DFT results

cubic aluminum arsenide (AlAs) (F-43m, No. 216), biaxial tension, εxx = εyy, σzz = 0, z ⊥ (100) by r²SCAN -> true stress averaged over the two in-plane directions at ε_biax = 24% 14.5 GPa
TiN (Fm-3m), in biaxial tension in (110), equal strains in the plane, free along its normal by r²SCAN (remark: run without spin, though a magnetic state lies lower at the highest stress; past the first instability in r2SCAN) -> true stress averaged over the two in-plane directions at ε_biax = 8% 37.4 GPa
tetragonal tantalum trialuminide (TaAl3) (I4/mmm, No. 139), D0₂₂ structure, equibiaxial tension in (110), normal direction relaxed by GGA-PBEsol -> true stress averaged over the two in-plane directions at ε_biax = 0.8% 2.69 GPa, true stress averaged over the two in-plane directions at ε_biax = 2% 6.35 GPa, true stress averaged over the two in-plane directions at ε_biax = 4% 11.5 GPa, true stress averaged over the two in-plane directions at ε_biax = 6% 15.6 GPa, true stress averaged over the two in-plane directions at ε_biax = 8% 18.8 GPa, true stress averaged over the two in-plane directions at ε_biax = 10% 21.1 GPa